First-principles data

W-for-In substitution in the near-interface region of an a-Al2O3/bixbyite In2O3(001) stack, site in bixbyite In2O3, depth 3.7 Å, origin at interface 1 by DFT-r2SCAN (remark: one site in one model; one charge is only metastable; the same calculation in HSE06 missed its lab check) => ε(+3/+2) − E_VBM of bixbyite In2O3 1.77 eV